Computed values

According to hybrid DFT (HSE06), Hg-site La in magnesium mercury tin arsenide (MgHgSn<sub>2</sub>As<sub>4</sub>) (I-4) (remark: further charges may be stable) has a trap level E<sub>t</sub> − E<sub>v</sub> (+1/0) of 0.46 eV and a donor ionization energy (+1/0) of 0.00 eV.
At the hybrid DFT (HSE06) level, a Cu vacancy in kesterite AgCuZnSnSe<sub>4</sub> shows an acceptor ionization energy (0/−1) of 0.03 eV and a trap depth E<sub>c</sub> − E<sub>t</sub> (0/−1) of 0.76 eV.